{"compound": "the gas-phase reaction Mg(acac)2(SMe2) → Mg(acac)2 + Me2S", "system": "acac: acetylacetonato", "method": "CCSD(T)//PBE0-D3(BJ)", "remark": "not checked against measurements", "reaction enthalpy for bond cleavage at 298 K [kJ mol⁻¹]": 35.5}
{"compound": "the gas-phase dissociative electron attachment e⁻ + XeF4 → XeF3⁻ + F", "method": "ωB97M-V//ωB97X-D3(BJ)", "remark": "not checked against measurements", "thermodynamic threshold (T = 0 K) [eV]": -2.04}
{"compound": "pair of neutral P and Se atoms in vacuum", "system": "lowest state found, head-on (180° c.m. scattering), c.m. energies", "method": "scalar-relativistic PBE0", "remark": "not checked against measurements", "distance of closest approach r0 at E = 1000 eV [angstrom]": 0.505, "distance of closest approach r0 at E = 3000 eV [angstrom]": 0.332}
{"compound": "amorphous In-Zn-O with In:Zn = 1:3", "system": "Zn atom (bonded to 4 O; 2.49 Å from the defect) at interstitial H (charge -1; as a hydroxyl; nearest metals Zn at 2.3 Å, Zn at 2.3 Å, Zn at 2.4 Å, Zn at 2.5 Å and Zn at 2.7 Å)", "method": "HSE06 on r2SCAN geometries", "remark": "such values missed their lab check; a learned potential made the glass; it may ionize in a larger cell; metals trap two of the electrons, and in HSE06 such forms are almost never as stable as charge +1; includes a lasting rearrangement of the glass", "⁶⁷Zn quadrupolar coupling constant C_Q [MHz]": 13.5}
{"compound": "pair of neutral B and Ir atoms in vacuum", "system": "lowest of the calculated electronic states", "method": "scalar-relativistic r2SCAN", "E(HOMO) at a distance of 0.5 Å [eV]": -4.14, "E(HOMO) at a distance of 0.6 Å [eV]": -4.21, "E(HOMO) at a distance of 0.7 Å [eV]": -4.31, "E(HOMO) at a distance of 0.8 Å [eV]": -3.88, "E(HOMO) at a distance of 0.9 Å [eV]": -4.07, "E(HOMO) at a distance of 1 Å [eV]": -5.24}
{"compound": "tBuNH2 adsorbed on bare C54-TiSi2(001)", "system": "associative (non-dissociative) adsorption at 0.64 nm⁻²", "method": "r2SCAN+rVV10", "remark": "the thin slab distorts; the surface is metastable, as it has a lower form", "surface preparation energy (distortion to the adsorption geometry) [eV]": 0.10, "molecular deformation energy on adsorption [eV]": 0.05, "interaction term of the adsorption energy, with adsorbate and surface in their deformed geometries [eV]": -1.65, "nonlocal correlation contribution to the adsorption energy (dispersion) [eV]": -0.35}
{"compound": "hydrogen interstitial in melt-quenched amorphous InGaZnO4 (270 K/ps)", "system": "realization no. 1 of the 168-atom cell", "method": "DD-PBE0", "remark": "a learned potential made the glass; the activation energy is too high, to judge by measurements", "percolation barrier for migration, referenced to the deepest site, charge +1 [eV]": 1.46}
{"compound": "gaseous RhBr3", "system": "name: rhodium tribromide", "method": "binary-encounter-Bethe (BEB) theory on Hartree-Fock orbitals with an ωB97M-V threshold", "remark": "not checked against measurements; Hartree-Fock's electronic state may differ from DFT's; a ground state's spin is unsure", "total electron ionization (EI) cross-section maximum [Å²]": 16.9, "electron energy at the ionization cross section maximum [eV]": 64}
{"compound": "amorphous SiO2 with 4.1 OH per nm²", "system": "etch step (*O)3Si(OH) + HF(g) + NH3(g) → (*O)2SiF(OH) + *OH + NH3(g) (HF breaking the Si-O back bond, with NH3 as the proton's relay), at a site where one Si atom starts bonded to O at 1.59, O at 1.61, O at 1.64, O at 1.65 Å, 1.45 nm² cell", "method": "r2SCAN+rVV10", "remark": "one patch of a glass that a learned potential made; one site of one small amorphous model; the surface is metastable, as it has a lower form", "product-state length of the new Si-F bond [angstrom]": 1.59, "product-state length of the new O-H bond [angstrom]": 0.97}
{"compound": "zinc-blende AsGa", "space_group": "#216", "system": "Cl incorporated on the As sublattice, 1E20 defects/cc, defect charge +2, free-carrier scattering off", "method": "r2SCAN + T-matrix and Boltzmann transport", "remark": "this method missed its lab check on dopants that give free carriers; rough, as a distortion around the defect is nearly unstable", "phonon thermal conductivity at 300 K with the defect's mass mismatch but unchanged force constants [W/mK]": 39.1}
{"compound": "H adatom on amorphous HfO2 with 6.7 OH/nm²", "system": "at an adsorbate coverage of 0.84 per square nanometre", "method": "r2SCAN+rVV10", "remark": "not checked against measurements; one small patch, and a learned potential made the glass", "binding energy to the surface (negative if bound) [eV]": -0.72, "E_ads (vs. ½ H2) [eV]": 1.61}
{"compound": "an isolated pair of neutral Li and Sc atoms", "system": "lowest electronic state found, relative to the separate atoms", "method": "scalar-relativistic MP2", "remark": "not checked against measurements", "potential energy of interaction with the atoms 0.07 Å apart [eV]": 8112.3, "potential energy of interaction with the atoms 0.1 Å apart [eV]": 4819.1, "potential energy of interaction with the atoms 0.125 Å apart [eV]": 3404.8, "potential energy of interaction with the atoms 0.15 Å apart [eV]": 2535.0, "potential energy of interaction with the atoms 0.2 Å apart [eV]": 1548.1, "potential energy of interaction with the atoms 0.25 Å apart [eV]": 1010.6}
{"compound": "WI4(ads) on Si-terminated WSi2(112), tetragonal phase", "method": "optB88-vdW//rev-vdW-DF2", "remark": "the same calculation in rev-vdW-DF2 missed its lab check on binding energies; the surface itself rearranges; some starts fell apart, so it may be short-lived", "adsorption Gibbs free energy ΔG_ads(T, p) at T = 200 °C and p = 10 Pa, harmonic approximation [eV]": -2.29, "adsorption Gibbs free energy ΔG_ads(T, p) at T = 300 °C and p = 10 Pa, harmonic approximation [eV]": -2.00, "adsorption Gibbs free energy ΔG_ads(T, p) at T = 400 °C and p = 10 Pa, harmonic approximation [eV]": -1.71}
{"compound": "pair of neutral F and Mn atoms in vacuum", "system": "lowest electronic state found, unrestricted calculation", "method": "scalar-relativistic LDA", "remark": "unlike r2SCAN's", "number of spin-up minus spin-down electrons with the atoms 0.4 Å apart": 2, "number of spin-up minus spin-down electrons with the atoms 0.6 Å apart": 0.00, "number of spin-up minus spin-down electrons with the atoms 0.7 Å apart": 0.00, "number of spin-up minus spin-down electrons with the atoms 1 Å apart": 0.00, "number of spin-up minus spin-down electrons with the atoms 1.5 Å apart": 4}
{"compound": "the reaction RuCl2* + H* → RuCl* + HCl* on Ru(0001)", "method": "rev-vdW-DF2", "remark": "this method puts whole depositions too far uphill", "reaction energy E_rxn, non-interacting separate adsorbates [eV]": 1.69}
{"compound": "the gas-phase dissociative electron attachment e⁻ + RuF(CO)3 → RuF(CO)2⁻ + CO", "method": "B2GP-PLYP-D3(BJ)//ωB97X-D3(BJ)", "remark": "not checked against measurements", "thermodynamic threshold (T = 0 K) [eV]": -1.90}
{"compound": "gas-phase dissociative electron attachment e⁻ + AlCp → Al⁻ + Cp", "method": "r2SCAN-D4//ωB97X-D3(BJ)", "remark": "not checked against measurements", "thermodynamic threshold (T = 0 K) [eV]": 3.31}
{"compound": "wurtzite GaN", "system": "interstitial Ni atom, M_tot = 1 μ_B at q = +1, M_tot = 0 μ_B at q = 0", "method": "HISS + one-dimensional multiphonon theory with HSE06 coupling", "remark": "from an extrapolated curve; other routes probably dominate; such values missed their lab check badly, and real capture can be far faster", "direct multiphonon electron capture cross-section at 300 K, charge state +1 [cm²]": 2.3e-15}
{"compound": "transition state of the gas-phase ligand exchange Cu(dmap)2 + SiH2Cl2 → Cu(dmap)Cl + SiH2ClOCH(CH2N(CH3)2)(CH3)", "system": "doublet path; dmap: 1-dimethylamino-2-propoxide", "method": "ωB97X-D3(BJ)", "Si-O distance (forming bond) [angstrom]": 1.79, "MBO of the forming Si–O bond": 0.71}
{"compound": "Ir", "space_group": "#225", "system": "yttrium replacing iridium at the 60-degree (1/2)⟨110⟩ dislocation, b = 1/2⟨110⟩, line direction ⟨110⟩, slip plane (111), defect spacing of 8.1 Å along the line", "method": "PBEsol", "nearest-neighbor distance of Y in the bulk [angstrom]": 2.73, "net charge on the yttrium atom from Löwdin population analysis, in the bulk [e]": -0.42}
{"compound": "gaseous CoCp(PH3)", "system": "name: (cyclopentadienyl)(phosphine)cobalt", "method": "binary-encounter-Bethe (BEB) theory on Hartree-Fock orbitals with an ωB97M-V threshold", "remark": "not checked against measurements; Hartree-Fock's electronic state may differ from DFT's", "total electron ionization (EI) cross-section maximum [Å²]": 18.6, "electron energy at the ionization cross section maximum [eV]": 78}
{"compound": "the reaction SiClF* → SiCl* + F* on Si-terminated MnP-type RhSi(011) (axes b < a < c)", "method": "rev-vdW-DF2", "remark": "not checked against measurements", "reaction energy E_rxn, non-interacting separate adsorbates [eV]": 0.04}
{"compound": "La-doped layered hexagonal Al0.75Sc0.25N (16.7% of cation sites, layers held flat)", "system": "epitaxial constraint: wurtzite-phase (0001), biaxial strain 0%, single quasirandom configuration, Al28Sc12La8N48", "method": "HSE06 on r2SCAN+rVV10 geometries", "remark": "not checked against measurements", "VBM relative to the wurtzite film's VBM (anion-aligned) [eV]": 0.37, "conduction band minimum relative to that of the wurtzite film, aligned at the anions [eV]": -0.34}
{"compound": "the aqueous oxidation of the Si-Ge bond of SiH2(OH)-Ge(GeH3)3 (a cluster model of SiGe) by H2O2", "system": "3 further explicit waters, etchant at 1 mol/L, multistep oxidation", "method": "ωB97M-V/SMD//B3LYP-D4", "remark": "this method missed its lab check", "electronic energy of the entrance-channel complex relative to the separated-reactant asymptote [kJ mol⁻¹]": -41.6, "electronic energy ΔE of transition state 1 (2 hydrogen transfers and Si–O bond formation) referenced to the free reactants [kJ mol⁻¹]": 11.5, "first-intermediate (adduct) electronic energy relative to the free reactants [kJ mol⁻¹]": 8.5, "electronic energy of TS2 (2 H transfers) relative to the separated reactants [kJ mol⁻¹]": 8.6, "ΔE_elec of INT2 (adduct) vs. separated reactants [kJ mol⁻¹]": -27.4, "electronic energy of the third transition state relative to the separated reactants (Ge-O forms, Si-Ge breaks, O-O breaks and H transfer) [kJ/mol]": 24.7}